{"compound": "wurtzite gallium nitride", "space_group": "P63mc, #186", "system": "Mg-Si pair (MgGa–SiGa), lowest-energy configuration for each charge state", "method": "hybrid DFT (HSE06)", "remark": "not checked against measurements", "hydrostatic strain-induced shift in formation energy for charge state q = 0 at ΔV/V = -1.5% [meV]": -54, "hydrostatic strain-induced shift in formation energy for charge state q = 0 at ΔV/V = +1.5% [meV]": 50, "strain-induced shift in formation energy under -2% in-plane biaxial strain on (001), charge state q = 0 [meV]": -87, "strain-induced shift in formation energy under +2% in-plane biaxial strain on (001), charge state q = 0 [meV]": 54, "formation energy at -1% strain under [100] uniaxial stress relative to the unstrained crystal, charge state 0, energetically most favourable orientation [meV]": -19, "formation energy at +1% strain under [100] uniaxial stress relative to the unstrained crystal, charge state 0, energetically most favourable orientation [meV]": 0}
{"compound": "4H-silicon carbide", "system": "Al-C pair (AlSi–CSi), lowest-energy configuration for each charge state", "method": "hybrid DFT (HSE06)", "remark": "not checked against measurements", "E_f(strained) − E_f(unstrained) for q = -1 at EF = E_VBM, hydrostatic ΔV/V0 = -1.5% [meV]": -142, "E_f(strained) − E_f(unstrained) for q = -1 at EF = E_VBM, hydrostatic ΔV/V0 = +1.5% [meV]": 135, "strain-induced shift in formation energy under -2% in-plane biaxial strain on (001), q = -1, EF = E_VBM [meV]": -428, "strain-induced shift in formation energy under +2% in-plane biaxial strain on (001), q = -1, EF = E_VBM [meV]": 192, "change in defect formation energy at -1% strain under uniaxial stress along [100] for charge state -1, most favorable orientation, Fermi level at the VBM [meV]": -142, "change in defect formation energy at +1% strain under uniaxial stress along [100] for charge state -1, most favorable orientation, Fermi level at the VBM [meV]": 10}
{"compound": "zircon (ZrSiO4)", "system": "Al-P pair (AlSi–PSi), lowest-energy configuration for each charge state", "method": "hybrid DFT (HSE06)", "remark": "the supercell may bias an open shell's anisotropy; not checked against measurements", "E_f(strained) − E_f(unstrained) for q = +1 at EF = E_VBM, hydrostatic ΔV/V0 = -1.5% [meV]": 75, "E_f(strained) − E_f(unstrained) for q = +1 at EF = E_VBM, hydrostatic ΔV/V0 = +1.5% [meV]": -75, "strain-induced shift in formation energy under -2% in-plane biaxial strain on (001), q = +1, EF = E_VBM [meV]": 97, "strain-induced shift in formation energy under +2% in-plane biaxial strain on (001), q = +1, EF = E_VBM [meV]": -83, "change in defect formation energy at -1% strain under uniaxial stress along [100] for charge state +1, most favorable orientation, Fermi level at the VBM [meV]": -12, "change in defect formation energy at +1% strain under uniaxial stress along [100] for charge state +1, most favorable orientation, Fermi level at the VBM [meV]": -57}
{"compound": "cubic scandia", "system": "Al-N pair (AlSc–NO), lowest-energy configuration for each charge state", "method": "hybrid DFT (HSE06)", "remark": "the supercell may bias an open shell's anisotropy; not checked against measurements", "E_f(strained) − E_f(unstrained) for q = +2 at EF = E_VBM, hydrostatic ΔV/V0 = -1.5% [meV]": -10, "E_f(strained) − E_f(unstrained) for q = +2 at EF = E_VBM, hydrostatic ΔV/V0 = +1.5% [meV]": -1, "strain-induced change in formation energy of the defect in charge state +2 with the Fermi level at the valence band maximum, most favourable orientation, (001) biaxial strain of -2% [meV]": -142, "strain-induced change in formation energy of the defect in charge state +2 with the Fermi level at the valence band maximum, most favourable orientation, (001) biaxial strain of +2% [meV]": 37, "change in defect formation energy at -1% strain under uniaxial stress along [110] for charge state +2, most favorable orientation, Fermi level at the VBM [meV]": -58, "change in defect formation energy at +1% strain under uniaxial stress along [110] for charge state +2, most favorable orientation, Fermi level at the VBM [meV]": -37}
{"compound": "diamond cubic silicon", "system": "Bi–vacancy pair (BiSi–VSi), lowest-energy configuration for each charge state", "method": "hybrid DFT (HSE06)", "remark": "the spin is unsure", "E_f(strained) − E_f(unstrained) for q = -1 at EF = E_VBM, hydrostatic ΔV/V0 = -1.5% [meV]": -28, "E_f(strained) − E_f(unstrained) for q = -1 at EF = E_VBM, hydrostatic ΔV/V0 = +1.5% [meV]": 9, "strain-induced change in formation energy of the defect in charge state -1 with the Fermi level at the valence band maximum, most favourable orientation, (001) biaxial strain of -2% [meV]": -293, "strain-induced change in formation energy of the defect in charge state -1 with the Fermi level at the valence band maximum, most favourable orientation, (001) biaxial strain of +2% [meV]": -235, "change in defect formation energy at -1% strain under uniaxial stress along [110] for charge state -1, most favorable orientation, Fermi level at the VBM [meV]": -100, "change in defect formation energy at +1% strain under uniaxial stress along [110] for charge state -1, most favorable orientation, Fermi level at the VBM [meV]": -49}
{"compound": "ordered Hf0.5Zr0.5O2", "space_group": "Pc, #7", "system": "W-Y pair (WHf–YHf), chemically ordered alloy, most stable configuration at every charge state", "method": "hybrid DFT (HSE06)", "remark": "the supercell may bias an open shell's anisotropy; not checked against measurements", "hydrostatic strain-induced shift in formation energy for charge state q = 0 at ΔV/V = -1.5% [meV]": 47, "hydrostatic strain-induced shift in formation energy for charge state q = 0 at ΔV/V = +1.5% [meV]": -49, "strain-induced shift in formation energy under -2% in-plane biaxial strain on (001), charge state q = 0 [meV]": 50, "ΔEf (q = 0) at -1% strain under uniaxial stress along [100] [meV]": 4, "ΔEf (q = 0) at +1% strain under uniaxial stress along [100] [meV]": -7}
{"compound": "hexagonal La2O3", "space_group": "P-3m1", "system": "Y on La's site next to interstitial H, in its lowest form at each charge", "method": "hybrid DFT (HSE06)", "remark": "not checked against measurements", "E_f(strained) − E_f(unstrained) for q = +1 at EF = E_VBM, hydrostatic ΔV/V0 = -1.5% [meV]": -8, "E_f(strained) − E_f(unstrained) for q = +1 at EF = E_VBM, hydrostatic ΔV/V0 = +1.5% [meV]": 1, "strain-induced shift in formation energy under +2% in-plane biaxial strain on (001), q = +1, EF = E_VBM [meV]": 21, "change in defect formation energy at -1% strain under uniaxial stress along [100] for charge state +1, most favorable orientation, Fermi level at the VBM [meV]": 10, "change in defect formation energy at +1% strain under uniaxial stress along [100] for charge state +1, most favorable orientation, Fermi level at the VBM [meV]": -17}
{"compound": "zinc-blende gallium arsenide", "system": "As-Zn pair (AsGa–ZnGa), lowest-energy configuration for each charge state", "method": "hybrid DFT (HSE06)", "E_f(strained) − E_f(unstrained) for q = +1 at EF = E_VBM, hydrostatic ΔV/V0 = -1.5% [meV]": 24, "E_f(strained) − E_f(unstrained) for q = +1 at EF = E_VBM, hydrostatic ΔV/V0 = +1.5% [meV]": -25, "strain-induced change in formation energy of the defect in charge state +1 with the Fermi level at the valence band maximum, most favourable orientation, (001) biaxial strain of -2% [meV]": 110, "strain-induced change in formation energy of the defect in charge state +1 with the Fermi level at the valence band maximum, most favourable orientation, (001) biaxial strain of +2% [meV]": 91, "change in defect formation energy at -1% strain under uniaxial stress along [110] for charge state +1, most favorable orientation, Fermi level at the VBM [meV]": 67, "change in defect formation energy at +1% strain under uniaxial stress along [110] for charge state +1, most favorable orientation, Fermi level at the VBM [meV]": 24}
{"compound": "cubic yttria", "space_group": "Ia-3, #206", "system": "substitutional Co on the Y site (CoY), lowest-energy configuration for each charge state", "method": "hybrid DFT (HSE06)", "remark": "the supercell may bias an open shell's anisotropy; not checked against measurements", "E_f(strained) − E_f(unstrained) for q = -1 at EF = E_VBM, hydrostatic ΔV/V0 = -1.5% [meV]": -80, "E_f(strained) − E_f(unstrained) for q = -1 at EF = E_VBM, hydrostatic ΔV/V0 = +1.5% [meV]": 72, "strain-induced change in formation energy of the defect in charge state -1 with the Fermi level at the valence band maximum, most favourable orientation, (001) biaxial strain of -2% [meV]": -164, "strain-induced change in formation energy of the defect in charge state -1 with the Fermi level at the valence band maximum, most favourable orientation, (001) biaxial strain of +2% [meV]": 16, "change in defect formation energy at -1% strain under uniaxial stress along [110] for charge state -1, most favorable orientation, Fermi level at the VBM [meV]": -46, "change in defect formation energy at +1% strain under uniaxial stress along [110] for charge state -1, most favorable orientation, Fermi level at the VBM [meV]": -6}
{"compound": "bcc iron", "space_group": "Im-3m, #229", "system": "substitutional Nb impurity (NbFe)", "method": "RPBE", "remark": "this method missed its lab check", "hydrostatic strain-induced shift in formation energy at ΔV/V = -1.5% [meV]": 136, "hydrostatic strain-induced shift in formation energy at ΔV/V = +1.5% [meV]": -130, "E_f(ε) − E_f(0) for biaxial strain ε = -2% in the (110) plane [meV]": 229, "E_f(ε) − E_f(0) for biaxial strain ε = +2% in the (110) plane [meV]": -166, "formation energy relative to the unstrained crystal at -1% strain under [100] uniaxial stress [meV]": 28, "formation energy relative to the unstrained crystal at +1% strain under [100] uniaxial stress [meV]": -26}
{"compound": "α-aluminum oxide", "space_group": "R-3c, #167", "system": "Ca-Ge pair (CaAl–GeAl), lowest-energy configuration for each charge state", "method": "hybrid DFT (HSE06)", "remark": "not checked against measurements", "hydrostatic strain-induced shift in formation energy for charge state q = 0 at ΔV/V = -1.5% [meV]": 317, "hydrostatic strain-induced shift in formation energy for charge state q = 0 at ΔV/V = +1.5% [meV]": -310, "strain-induced shift in formation energy under -2% in-plane biaxial strain on (001), charge state q = 0 [meV]": 831, "strain-induced shift in formation energy under +2% in-plane biaxial strain on (001), charge state q = 0 [meV]": -796, "formation energy at -1% strain under [100] uniaxial stress relative to the unstrained crystal, charge state 0, energetically most favourable orientation [meV]": 142, "formation energy at +1% strain under [100] uniaxial stress relative to the unstrained crystal, charge state 0, energetically most favourable orientation [meV]": -143}
{"compound": "beta-gallium(III) oxide", "space_group": "C2/m, #12", "system": "Be-H pair (Be_Ga–H_i), lowest-energy configuration for each charge state", "method": "hybrid DFT (HSE06)", "remark": "not checked against measurements", "hydrostatic strain-induced shift in formation energy for charge state q = 0 at ΔV/V = -1.5% [meV]": -109, "hydrostatic strain-induced shift in formation energy for charge state q = 0 at ΔV/V = +1.5% [meV]": 102, "strain-induced shift in formation energy under -2% in-plane biaxial strain on (001), charge state q = 0 [meV]": -237, "strain-induced shift in formation energy under +2% in-plane biaxial strain on (001), charge state q = 0 [meV]": 219, "ΔEf (q = 0) at -1% strain under uniaxial stress along [100] [meV]": -2, "ΔEf (q = 0) at +1% strain under uniaxial stress along [100] [meV]": 2}
{"compound": "ZnTe", "space_group": "F-43m", "system": "Ge on Zn's site, in its lowest form at each charge", "method": "hybrid DFT (HSE06)", "remark": "not checked against measurements", "hydrostatic strain-induced shift in formation energy for charge state q = 0 at ΔV/V = -1.5% [meV]": 78, "hydrostatic strain-induced shift in formation energy for charge state q = 0 at ΔV/V = +1.5% [meV]": -76, "strain-induced shift in formation energy under -2% in-plane biaxial strain on (001), charge state q = 0 [meV]": 85, "strain-induced shift in formation energy under +2% in-plane biaxial strain on (001), charge state q = 0 [meV]": -104, "ΔEf (q = 0) at -1% strain under uniaxial stress along [110] [meV]": 19, "ΔEf (q = 0) at +1% strain under uniaxial stress along [110] [meV]": -28}
{"compound": "zinc-blende AlAs", "space_group": "F-43m", "system": "vanadium (V, which isn't a vacancy) on Al's site, in its lowest form at each charge", "method": "hybrid DFT (HSE06)", "remark": "not checked against measurements", "hydrostatic strain-induced shift in formation energy for charge state q = 0 at ΔV/V = -1.5% [meV]": 18, "hydrostatic strain-induced shift in formation energy for charge state q = 0 at ΔV/V = +1.5% [meV]": -18, "ΔEf at -2% biaxial strain in the (001) plane, lowest-energy defect orientation, q = 0 [meV]": 14, "ΔEf at +2% biaxial strain in the (001) plane, lowest-energy defect orientation, q = 0 [meV]": -33, "formation energy at -1% strain under [110] uniaxial stress relative to the unstrained crystal, charge state 0, energetically most favourable orientation [meV]": 5, "formation energy at +1% strain under [110] uniaxial stress relative to the unstrained crystal, charge state 0, energetically most favourable orientation [meV]": -8}